At the TASK level, W on In's site near the interface of amorphous HfO2 on amorphous In3GaZn2O8 (1.3 Å into the amorphous In3GaZn2O8 from interface 1) (remark: one site in one model; shallow levels aren't counted; includes a wider rearrangement of the stack) shows an equilibrium trap charge state with E_F at E_v of a-In3GaZn2O8 of 3 e and a q at E_F = E_CBM of amorphous In3GaZn2O8 of 0.00 e.

At the TASK level, an O vacancy with added N near the interface of amorphous Al2O3 on amorphous In3GaZn2O8 (0.4 Å into the amorphous Al2O3 from interface 2) (remark: one site in one model; shallow levels aren't counted; includes a wider rearrangement of the stack) shows an equilibrium trap charge state with E_F at E_v of a-In3GaZn2O8 of 4 e and a q at E_F = E_CBM of amorphous In3GaZn2O8 of -1 e.